Task: estimate the HSE06 on r2SCAN geometries result for an H atom (neighbours In at 1.92 Å (which has 4 O), In at 1.97 Å (4 O); nearest O at 2.69 and 2.72 Å) at an O vacancy holding one H (charge +1; as H on metal; the missing O was bonded to 3 In; nearest metals In at 2.2 Å, In at 2.2 Å, In at 3.0 Å, Zn at 3.2 Å and In at 3.7 Å) in InGaZnO$_{4}$ (amorphous, low density, 4.75 g/cm³) (remark: such values missed their lab check, which had only other elements; a learned potential made the glass).
Answer: ²H quadrupole coupling constant C_Q 0.050 MHz and asymmetry parameter of the nuclear quadrupole interaction 0.29